Computed values

Within DFT-HSE06, HfIn3Sc2(110) surface in P4/mmm, tetragonal (4.5 Å slab) is found to have a work function of 3.66 eV. Within DFT (LDA), the (11-20) surface of Pt2PdGe4 in R-3m (9.9 Å film) is found to have a work function of 4.91 eV. InScZr(10-10) surface in P63/mmc, hexagonal (8.6 Å slab) was studied in DFT-r2SCAN, where its work function equals 3.64 eV. Within MS-PBEl, a (100) slab of trinickel aluminide (Ni3Al) in Pmmn, orthorhombic (8.1 Å slab) is found to have a work function of 4.87 eV. Within DFT-HSE06, Ge2Pd6S(10-10) surface in P-62m, hexagonal (17.9 Å slab) is found to have a work function of 4.62 eV. Within DFT-PBEsol, CuAl2-type dichromium boride(101) surface (8.1 Å slab) is found to have a work function of 4.35 eV. In experiments on Cr2B (phase not stated), the work function is 2.58 eV (298 K). Within DFT-PBEsol, C6Hf5Sc(010) surface in C2/m, monoclinic (4.9 Å slab) is found to have a work function of 3.82 eV. CoNi5(101) surface in P4/mmm, tetragonal (4.8 Å slab) was studied in DFT-r2SCAN, where its work function equals 4.46 eV. Ir3V(311) surface in Pm-3m, cubic (4.6 Å slab) was studied in HSE12s, where its work function equals 5.05 eV. Within r²SCAN+rVV10, FeGaV(110) surface in I4mm, tetragonal (14.1 Å slab) is found to have a work function of 4.80 eV. Within HISS, CHfN2Nb2(110) surface in I4mm, tetragonal (8.9 Å slab) is found to have a work function of 2.87 eV. AgCoZr4(101) surface in P4/mcc, tetragonal (6.2 Å slab) was studied in HISS, where its work function equals 3.37 eV.